monoclinic InGaZnO4 (P2/m, #10), Hf_In–O_i complex, Ga and Zn ordered in rows, charge 0, spin 1/2, on the In site with 6 O at a mean 2.19 Å, about Cs symmetry, nucleus: O with 1 Zn at 1.98 Å and 3 In at 2.09 to 2.21 Å, 2.51 Å from the atom with the most spin, mean of 2 alike
functional: r2SCAN on HSE06 geometries
remark: this charge is never the stable one
quadrupole coupling eQVzz/h of ¹⁷O: 1.30 MHz
net spin on the atom (in its Voronoi cell): 0.033 electrons

bare NiAl(110) surface, recoil ejection of Al from the surface, kick along the outward normal to the Al atom, which has 6 Al-Ni and 4 Al-Al bonds to the surface and is outermost, 0.92 nm² cell at 0 K, one trajectory after a recoil of 6.623 eV
functional: r2SCAN molecular dynamics
magnetic moment within the Al's atomic spheres (at 7.91 fs): 0.00 μB
magnetic moment within the Al's atomic spheres (at 16.28 fs): 0.00 μB
magnetic moment within the Al's atomic spheres (at 23.92 fs): 0.00 μB
magnetic moment within the Al's atomic spheres (at 34.25 fs): 0.00 μB
magnetic moment within the Al's atomic spheres (at 46.12 fs): 0.00 μB
magnetic moment within the Al's atomic spheres (at 57.36 fs): 0.00 μB

organosilicate glass (SiCOH) with one methyl group to three Si (modelled as Si30C10O55H30), one CH4 molecule, at one cell's bottleneck, centred 1.16 Å from the nearest atom of the undisturbed glass, closest contact H to H 2.15 Å
functional: transition-state theory on r2SCAN+rVV10
remark: not checked against measurements; the glass is a bond-switching model; uncertain by an order of magnitude or more; a real film may be far more permeable
log10 of the permeability in mol/(m s Pa) (that cell's, dilute gas, 25 °C): -27.2
log10 of the permeability in mol/(m s Pa) (that cell's, dilute gas, 200 °C): -22.5
log10 of the permeability in mol/(m s Pa) (that cell's, dilute gas, 400 °C): -20.1

dissociation of NbO(NH2)⁻ into Nb(NH2) and O⁻ in the gas phase
functional: ωB97M-V//ωB97X-D3(BJ)
remark: not checked against measurements; a ground state's spin is unsure
dissociation energy at 0 K: 6.73 eV

amorphous-phase AlOF, reaction Al* + 3 F* + 2 C2H6(g) → Al vacancy + AlF(C2H5)2(g) + 2 HF(g) at a top Al atom (originally bonded to 4 F and 2 O), 1.39 nm² supercell with the surface rebuilt
functional: HSE06-D3(BJ)//r2SCAN+rVV10
remark: r2SCAN+rVV10 missed its lab check on which materials etch; one site of one small amorphous model
overall reaction energy per atom removed: 9.02 eV

gaseous Ru(NH2)3, name: triamidoruthenium
functional: binary-encounter-Bethe (BEB) theory on Hartree-Fock orbitals with an ωB97M-V threshold
remark: not checked against measurements; Hartree-Fock's electronic state may differ from DFT's
peak total electron-impact ionization cross section: 13.2 Å²
electron energy at the peak of the ionization cross section: 78 eV

clean Ru(0001), reaction [C4H10O3P]H* + MoCl5 → [C4H10O3P]MoCl4* + HCl at a full inhibitor layer of butylphosphonic acid (bound by BuPO3H2 → PC4H10O3* + ½ H2; 5.7 per nm²), A = 1.57 nm², P = 10 Pa
functional: transition-state theory on optB88-vdW//r2SCAN+rVV10
remark: not checked against measurements; each molecule is taken to wait as the bound ion; from a constrained structure, not a true saddle; the adsorbed precursor is ionized, so this holds only at about one per cell; the reference layer relaxed to a lower form; with estimated vibrations
Arrhenius activation energy of the reaction from the adsorbed state (400 °C): 4.36 eV
log10 of the rate constant of the reaction from the adsorbed state in s⁻¹ (400 °C): -21.2

phosphorus atom adsorbed on the Ni/Si termination of NiSi(010), axes b < a < c, 1.7 P atoms/nm², most stable site
functional: BEEF-vdW on rescaled rev-vdW-DF2 geometries
remark: the same calculation in rev-vdW-DF2 missed its lab check on pure metals
adsorption energy (P taken from gaseous PH3 minus 3/2 H2, negative if exothermic): -1.35 eV

(001)-oriented polar orthorhombic Hf0.5Zr0.5O2 (space group Pca2_1) between short-circuited (110)-oriented tungsten electrodes, 8 cation planes thick, ordered alloy, bcc W strained to fit the film, abrupt single-domain model, polarization counted from cubic fluorite, with Ti in place of all the outermost cations at its top interface, polarized toward the top interface
functional: LDA on r2SCAN+rVV10 geometries
remark: not checked against measurements
out-of-plane electric field in the film (negative if it opposes the polarization): 1.5 MV/cm

reaction [RuF(H2O)5]²⁺ ⇌ [RuF(OH)(H2O)4]⁺ + H⁺ in aqueous solution
functional: PBE0-D3(BJ)/SMD//B3LYP-D4 with no outer waters and a literature proton hydration energy
remark: the same calculation in ωB97M-V/SMD missed its lab check; the method's mean absolute error on like measurements is 4.1 log units
pKa at 25 °C: -0.9

monoclinic HfO2 (P21/c, #14), Cr_Hf defect, lowest formation energy configuration for each q
functional: DFT (r2SCAN)
remark: the supercell may bias an open shell's anisotropy; not checked against measurements
slope of the formation energy with tensile biaxial strain in the (001) plane (charge -2, Fermi level at the valence band top): -138 meV/%
slope of the formation energy with tensile strain under uniaxial stress along [100] (charge -2, Fermi level at the valence band top): -86 meV/%

Cr(acac)3 adsorbed on α-cristobalite SiO2(101) with 4.9 single silanols per nm², 0.61 intact molecules per nm²
functional: r2SCAN+rVV10
net Bader charge on the adsorbate: 0.07 e
vacuum level shift on adsorption: -0.79 eV
magnitude of the adsorbate's Hirshfeld spin moment: 3.01 μB